Calculated properties

Within r²SCAN, ZnGa2GeP4 [I-4] is found to have a misfit strain for the best symmetry-preserving match to Si(001) of 0.2 %, an area of the smallest cell lattice-matched to silicon (001) to within 2% of 30 Å², a misfit strain for the best simple symmetry-preserving match to Si(001) of 0.2 % and an in-plane strain for the best simple epitaxial match to the silicon (001) substrate of 0.2 %.
Within r2SCAN+rVV10 with HSE06 band edges, Ag3PO4 (110) on top of ZnAl2O4 (110) is found to have a VBO (Ag3PO4 relative to ZnAl2O4) of 0.993 eV and a CBO (Ag3PO4 relative to ZnAl2O4) of -3.28 eV.
an YH2 (111)/AlN (10-10) junction was studied in r2SCAN+rVV10 (remark: this method failed a lab check: work of separation), where its interface separation energy equals 1.61 J m⁻².
Pb/SiGe (110) was studied in r2SCAN with HSE06 band edges, where its Schottky barrier height for electrons equals 0.853 eV and its Schottky barrier height for holes equals 0.181 eV.
NbC/CdSe (10-10) was studied in r²SCAN, where its areal energy density of the interface equals 0.323 J m⁻².
PbYTaO6 [P2/c] was studied in r²SCAN, where its magnetic moment equals 0.00 μ_B/atom.
Within r2SCAN+rVV10 with HSE06 band edges, PtS2 (0001) on top of Ag2GeS3 (100) is found to have a VBO (PtS2 relative to Ag2GeS3) of 0.110 eV and a CBO (PtS2 relative to Ag2GeS3) of -0.311 eV.
a cubic ZnS (110)/Mg2Ge (110) junction was studied in r2SCAN+rVV10, where its interface separation energy equals 0.722 J m⁻², its smallest cross-interface atomic separation equals 2.40 angstrom and its potential step due to the interface dipole equals 0.493 eV.
the Ti-terminated 312 MAX-structured Ti3AlC2 (0001)–Na (110) interface was studied in r2SCAN+rVV10, where its work of interfacial separation per unit area equals 1.40 J m⁻², its work of adhesion (capped at twice the metal surface energy) equals 0.526 J m⁻², its contact angle θ equals 0 ° and its interface distance d_int equals 2.95 angstrom.
Within r²SCAN, AuW on amorphous ZrO2 (remark: a learned potential made the glass) is found to have a work function of the separated electrode of 4.54 eV and a work of separation with slabs frozen at the interface geometry of 1.25 J m⁻².
Within r2SCAN+rVV10 with HSE06 band edges, P4/nmm BiOCl(001) on I-42m Cu2CdSnS4(001) is found to have a VBO (BiOCl relative to Cu2CdSnS4) of -2.78 eV and a CBO (BiOCl relative to Cu2CdSnS4) of -0.491 eV.
HfRuRh2In2 [P4mm] was studied in r²SCAN, where its density equals 11.90 g/cc, its atomization energy per atom equals 5.36 eV per atom and its N(E_F) equals 0.443 per eV per atom.
Within r²SCAN, Zn/ZnS (110) is found to have an areal energy density of the interface of 0.807 J m⁻².
Within r2SCAN+rVV10, a TaSi2 (10-10)/GaP (110) junction is found to have a smallest cross-interface atomic separation of 2.35 angstrom and a potential step due to the interface dipole of -1.18 eV.
Within r2SCAN+rVV10, a BaF2 (111)/K2SO4 (100) junction is found to have an interface separation energy of 0.303 J m⁻², a smallest cross-interface atomic separation of 2.42 angstrom and a potential step due to the interface dipole of 0.595 eV.
Within r²SCAN, CdIn3GeN5 [P21] is found to have a formation energy per atom of -0.10 eV per atom.
Within r2SCAN+rVV10, a CaS (100)/Ba2TiO4 (001) junction is found to have an interface separation energy of 0.626 J m⁻², a smallest cross-interface atomic separation of 2.34 angstrom and a potential step due to the interface dipole of 1.43 eV.
Within r²SCAN, Ti2C [Fd-3m] is found to have a density of 4.47 g/cc, a formation energy ΔE_cp relative to the most competing phases of 5 meV per atom, an atomization energy per atom of 6.41 eV per atom and a N(E_F) of 0.38 per eV per atom.
an Ag (111)/Rb2S (111) junction was studied in r2SCAN+rVV10 (remark: this method failed a lab check: work of separation), where its interface separation energy equals 0.341 J m⁻².
Within r2SCAN+rVV10, an Al (111)/MgTiO3 (0001) junction (remark: this method failed a lab check: work of separation) is found to have an interface separation energy of 0.852 J m⁻².
a Pt3Ge (101)/BeO (0001)B junction, fit 2 was studied in r2SCAN+rVV10 (remark: this method failed a lab check: work of separation), where its interface separation energy equals 1.43 J m⁻².
Within r2SCAN+rVV10 with HSE06 band edges, a film of Lu (10-10) on cubic ZnS (100) (remark: this method failed a lab check: a barrier's change between two metals on one substrate) is found to have a Schottky barrier height for electrons of 1.39 eV and a Schottky barrier height for holes of 2.02 eV.
Within r2SCAN+rVV10, a LaCuO3 (11-20)/BaPd (010) junction is found to have an interface separation energy of 2.43 J m⁻², a smallest cross-interface atomic separation of 2.09 angstrom and a contact potential of 3.89 eV.
a BaPd (010)/TiW (110) [bcc (110)] junction, fit 2 was studied in r2SCAN+rVV10, where its interface separation energy equals 1.85 J m⁻², its smallest cross-interface atomic separation equals 2.46 angstrom and its contact potential equals -2.59 eV.